Simulation summary

SrZnC2O6 (space group R-3), O-site Se (SeO), 1 of 24 replaced
functional: DD-r2SCANH
computed widest gap near the Fermi level: 6.614 eV
computed gap between filled and empty levels: 6.614 eV

Cu2ZnSiSe2Te2 (space group Fmm2), neutral Te antisite on the Si site (TeSi), 32-atom supercell
functional: PBE0
computed widest gap near the Fermi level: 1.499 eV
computed gap between filled and empty levels: 1.499 eV

ordered Sn0.5Ge0.5Se, Se-site As (AsSe) (next to 2 Ge and 1 Sn) in a sheet, 1 of 16 replaced
functional: r2SCAN
remark: doubtful: it relaxed to a cell whose proportions differ from the given one's by over 8%
computed widest gap near the Fermi level: 1.101 eV
computed gap between filled and empty levels: 0.000 eV

In4Ga4Se7Te (space group P1), neutral Ga vacancy (site 2 of 4), 32-atom cell
functional: r2SCAN+rVV10
computed widest gap near the Fermi level: 0.693 eV
computed gap between filled and empty levels: 0.000 eV

Rb2K4SbBi (space group P-6m2), Rb-site Cs (CsRb) (next to 3 Bi and 6 K), 1 of 6 replaced
functional: HSEsol
computed widest gap near the Fermi level: 0.445 eV
computed gap between filled and empty levels: 0.445 eV

BaAgAuS2 (space group C2/m), neutral Au-site vacancy (VAu), 30-atom supercell
functional: HSE06
computed widest gap near the Fermi level: 2.033 eV
computed gap between filled and empty levels: 0.000 eV

CdGa4P4S (space group Cm), Ga-site Ti (TiGa) (site 2 of 4), 1 of 12 replaced
functional: HSE06
remark: doubtful
computed widest gap near the Fermi level: 1.492 eV

Ga4Al4Te3Se5 (space group P3m1)
functional: rVV10
computed widest gap near the Fermi level: 0.523 eV
computed gap between filled and empty levels: 0.523 eV